First-principles data

With r²SCAN+U, we obtain for triclinic BaDyFe4O7 in P1 an electron mass 11° off the [111] direction of 5.0 m_e, an electron mass 11° off the [01−1] direction of 8.7 m_e and an electron mass 9° off the [1−1−1] direction of 13 m_e.
Calculations on monoclinic Na2CeTiCl8 in P2/m with r²SCAN+U+rVV10 yield an electron effective mass at 3° from the c axis of 8.6 m_e, a m_e* (3° from a*) of 30 m_e and a m_e*[010] of 32 m_e.
Calculations on hexagonal BaGa2O4 in P63 with DFT (r2SCAN) yield an ab-plane effective electron mass of 0.38 m_e and an electron m* (∥ c) of 0.42 m_e.
With r²SCAN+U, we obtain for Na2FeRhO4 in P2/m a m_e*[010] of 0.80 m_e and an electron effective mass m_e* along the a direction of 5.7 m_e.
Calculations on triclinic C12H12N4O2S in P-1 with r²SCAN+rVV10 yield an electron mass 10° off the [111] direction of 1.7 m_e, an electron mass 14° off the [10−1] direction of 4.5 m_e and an electron mass 28° off the [1−10] direction of 12 m_e.
With r²SCAN+rVV10, we obtain for hexagonal FrKPo2 in P-6m2 an ab-plane effective electron mass of 0.86 m_e and an electron m* (∥ c) of 0.096 m_e.
Calculations on orthorhombic LiSr2PaS5 in Cmc21 with r²SCAN+rVV10 yield an electron effective mass m_e* along the a direction of 4.5 m_e and an electron m* (∥ c) of 12 m_e.
Calculations on monoclinic Cd(NO3)(OH) in P21/c with DFT (r2SCAN) yield a m_e* (4° from a*) of 0.81 m_e, an electron effective mass at 4° from the c axis of 3.1 m_e and a m_e*[010] of 3.5 m_e.
With r²SCAN+rVV10, we obtain for C9H12CuN4O6 in P-1 an electron mass 2° off the [011] direction of 44 m_e.
Calculations on monoclinic MgCrSi2O6 in C2/c with r²SCAN+U yield a m_e* (4° from a*) of 2.8 m_e, a m_e*[010] of 5.1 m_e and an electron effective mass at 4° from the c axis of 10 m_e.
With DFT (r2SCAN), we obtain for TiS2 in I4/m an ab-plane effective electron mass of 4.7 m_e and an electron m* (∥ c) of 0.30 m_e. Experimentally, TiS2 (C6 (CdI2 type), P-3m1) has an electron mass of 1.5 m_e (9e+20 carriers per cm³, 298 K, n-type, slightly Ti-rich).
With r²SCAN+rVV10, we obtain for triclinic RbAs2S4 in P-1 a conduction-band effective mass at 12° to the b direction of 0.38 m_e, an electron mass 27° off the [111] direction of 2.0 m_e and an electron mass 3° off the [10−1] direction of 3.1 m_e.
Calculations on hexagonal VMoTe4 in P-6m2 with r²SCAN+rVV10 yield an ab-plane effective electron mass of 0.94 m_e.
With r²SCAN+rVV10, we obtain for triclinic C24H24CuN6O8S2 in P-1 an electron mass 16° off the [10−1] direction of 6.2 m_e and an electron mass 34° off the [101] direction of 24 m_e.
Calculations on TbErW2N6 in C2/c with DFT (r2SCAN) yield an electron mass 16° off the [10−1] direction of 1.1 m_e, a m_e*[010] of 1.4 m_e and an electron mass 17° off the [101] direction of 3.7 m_e.
Calculations on triclinic C4H12N2O13Sr2 in P-1 with r²SCAN+rVV10 yield a conduction-band effective mass at 9° to the b direction of 22 m_e and an electron m* at 8° relative to the a axis of 36 m_e.
With r²SCAN+rVV10, we obtain for K3GdP2 in Ibam an electron m* (∥ c) of 0.39 m_e, an electron effective mass m_e* along the a direction of 0.50 m_e and a m_e*[010] of 0.54 m_e.
Calculations on monoclinic K2Bi2SnS6 in C2/m with r²SCAN+rVV10 yield an electron m* at 2° relative to the a axis of 0.58 m_e, a m_e*[010] of 0.62 m_e and an electron m* at 2° relative to the a–b plane normal of 3.3 m_e.
Calculations on monoclinic C5H4O4N2 in P21 with r²SCAN+rVV10 yield an electron m* at 2° relative to the a axis of 3.1 m_e, a m_e*[010] of 5.1 m_e and an electron m* at 2° relative to the a–b plane normal of 29 m_e.
With DFT (r2SCAN), we obtain for rhombohedral Cu3RhO6 in R3 an ab-plane effective electron mass of 1.6 m_e and an electron m* (∥ c) of 3.3 m_e.
With r²SCAN+rVV10, we obtain for monoclinic Ge2SiF8 in C2/m an electron mass 6° off the [10−1] direction of 0.87 m_e, a m_e*[010] of 1.2 m_e and an electron mass 19° off the [101] direction of 1.5 m_e.
With DFT (r2SCAN), we obtain for monoclinic Mg2ZnN2 in C2/m a m_e* (15° from a*) of 0.18 m_e, an electron effective mass at 15° from the c axis of 0.24 m_e and a m_e*[010] of 0.29 m_e.
With DFT (r2SCAN), we obtain for monoclinic Na2ZnS2 in P21/c an electron m* at 7° relative to the a axis of 0.30 m_e and an electron mass transverse to that direction of 0.27 m_e.
With r²SCAN+rVV10, we obtain for monoclinic PdTcI6 in C2/m an electron effective mass along [101] of 0.59 m_e, a m_e*[010] of 1.3 m_e and an electron mass 2° off the [10−1] direction of 11 m_e.